DFT (PBEsol) run on monoclinic O4SnZr [C2/c] finished: E − E(I-4m2) = -23.78 meV atom⁻¹